{"compound": "freestanding ZrO2 membrane with (-101) faces and 16 cation layers, derived from the monoclinic P21/c polymorph", "system": "pristine surface", "method": "r2SCAN+rVV10", "remark": "not checked against measurements", "average surface M–O_2c bond length [Å]": 2.00, "Bader partial charge averaged over surface oxygen atoms bridging 2 cations [e]": -1.29, "average surface M–O_3c bond length [Å]": 2.11, "Bader partial charge averaged over surface oxygen atoms bridging 3 cations [e]": -1.31}
{"compound": "slab model of the orthorhombic Pca21 Hf0.5Zr0.5O2 (111) surface (free-standing, 5 cation layers)", "system": "polar c axis, alternating Hf/Zr planes, F⁻ and H⁺ added to the positive and negative faces respectively, 1 of each per 45 Å² surface cell", "method": "r2SCAN+rVV10", "remark": "not checked against measurements", "mean cation–O bond length for 2-coordinate O on the negatively polarized surface [Å]": 2.00, "mean QTAIM charge of O coordinated by 2 cations at the negative-polarization surface [e]": -1.27, "mean cation–O bond length for 3-coordinate O on the negatively polarized surface [Å]": 2.15, "mean QTAIM charge of O coordinated by 3 cations at the negative-polarization surface [e]": -1.34, "mean cation–O bond length for 4-coordinate O on the negatively polarized surface [Å]": 2.18, "mean QTAIM charge of O coordinated by 4 cations at the negative-polarization surface [e]": -1.33}